DFT results

r2SCAN meta-GGA run on famatinite-type Cu3SbSe4 finished: 11 component of the elastic stiffness tensor in Voigt notation = 85.7 GPa, 12 component of the elastic stiffness tensor in Voigt notation = 55.6 GPa, 13 component of the elastic stiffness tensor in Voigt notation = 55.4 GPa, 33 component of the elastic stiffness tensor in Voigt notation = 84.5 GPa, 44 component of the elastic stiffness tensor in Voigt notation = 32.8 GPa, 66 component of the elastic stiffness tensor in Voigt notation = 31.3 GPa
r2SCAN meta-GGA run on LaPd2SnBi (P4/nmm) finished: CIELAB lightness = 74, a* = 1, color parameter b* = 7, C* value in CIELAB color space = 7
r²SCAN+rVV10 run on BaRuAs (P4/nmm) finished: wavelength of the dip in R(λ) = 560 nm, reflectivity at the bottom of the spectral dip = 32 %
r²SCAN+U+rVV10 run on K2VI5 (C2) finished: m_h at 9° to the (100) plane normal = 3.5 m_e, hole effective mass at 9 degrees from the crystallographic c direction = 13 m_e, hole effective mass along b = 29 m_e
r²SCAN+rVV10 run on C24H36N2O6S2 (P-1) finished: VB1–VB2 splitting = 0.98 eV
r²SCAN+U run on CaV(AsO4)2 (C2/m) finished: distance to the convex hull = 42 meV/atom, calculated density = 3.99 g/cm3
r2SCAN meta-GGA run on Ca2SnGe (P2_1/m) finished: average volume of calcium atoms by Bader partitioning = 15.7 Å³, average volume of tin atoms by Bader partitioning = 41.4 Å³, average volume of germanium atoms by Bader partitioning = 37.1 Å³
r2SCAN meta-GGA run on HfNbMnFe (P4mm) finished: 11 component of the elastic stiffness tensor in Voigt notation = 371 GPa, 12 component of the elastic stiffness tensor in Voigt notation = 94.8 GPa, 13 component of the elastic stiffness tensor in Voigt notation = 93.9 GPa, 33 component of the elastic stiffness tensor in Voigt notation = 369 GPa, 44 component of the elastic stiffness tensor in Voigt notation = 66.1 GPa, 66 component of the elastic stiffness tensor in Voigt notation = 71.6 GPa